Calculated properties

With DFT (r2SCAN), we obtain for ScHf5N5 (C2/m) a Vzz(Sc) of -0.84 ×10²¹ V/m², an electric field gradient asymmetry η at the scandium nucleus of 0.37, a Sc NQCC (absolute value) of 4.47 MHz and a position of the highest-frequency peak in the scandium NQR spectrum of 0.944 MHz. Calculations on Ga3AsTe3 (Cm) with r²SCAN+rVV10 yield a Ga 4s partial density of states at the Fermi level per eV per Ga atom of 0.00, a Ga 4p partial density of states at the Fermi level per eV per Ga atom of 0.00, an As 4s partial density of states at the Fermi level per eV per As atom of 0.00, an As 4p partial density of states at the Fermi level per eV per As atom of 0.002, a Te 5s partial density of states at the Fermi level per eV per Te atom of 0.00 and a Te 5p partial density of states at the Fermi level per eV per Te atom of 0.012. Calculations on C30H28Co2N6O10 (P-1) with r²SCAN+rVV10 yield a bulk modulus K of 26 GPa. With DFT (r2SCAN), we obtain for PtAsO4 (I4_1md) a single-crystal elastic constant C11 of 318 GPa, a single-crystal elastic constant C12 of 74.3 GPa, a single-crystal elastic constant C13 of 169 GPa, a single-crystal elastic constant C33 of 444 GPa, a single-crystal elastic constant C44 of 80.0 GPa and a single-crystal elastic constant C66 of 22.1 GPa. With DFT (r2SCAN), we obtain for TiIr2Zn (Fm-3m) a real part ε1 of the complex permittivity for 633 nm light of 7.3 and an ε2 at 633 nm of 34. Calculations on RbNaMoS4 (P21/m) with r²SCAN+rVV10 shifted to the HSE06 gap yield a refractive index n (λ → ∞) of 2.36, a high-frequency dielectric constant of 5.58, a refractive index at 589 nm of 2.71, a long-wavelength birefringence of 0.046, a birefringence at 589 nm of 0.147 and a photon energy at which the direct absorption coefficient reaches 1 μm⁻¹ of 2.43 eV. Calculations on TiMnGa2 (P4/mmm) with DFT (r2SCAN) yield a L* of 75, an a* of 1, a b* of 3 and a CIELAB chroma C* of 3. Calculations on La4AlGe (F-43m) with DFT (r2SCAN) yield a total magnetic moment per atom of 0.3 μB/atom. Calculations on Ba6As3N (R-3) with r²SCAN+rVV10 yield a calculated min. direct gap of 0.92 eV. Calculations on Sc3Zn9Ga2 (Immm) with DFT (r2SCAN) yield a ⟨V_Bader⟩(Sc) of 12.2 Å^3, a ⟨V_Bader⟩(Zn) of 17.2 Å^3 and a ⟨V_Bader⟩(Ga) of 17.9 Å^3. Calculations on KCrVCl6 (P-31c) with r²SCAN+U+rVV10 yield a formation energy relative to the convex hull of 12 meV/atom and a theoretical density of 2.53 g/cm^3. With DFT (r2SCAN), we obtain for AgAl2O2(AsO4) (C2/c) an As 4p orbital occupancy per atom of 1.2, a VBM-referenced center of mass of the occupied As 4p partial DOS of -6.22 eV, an O 2p orbital occupancy per atom of 5.1 and a VBM-referenced center of mass of the occupied O 2p partial DOS of -3.44 eV.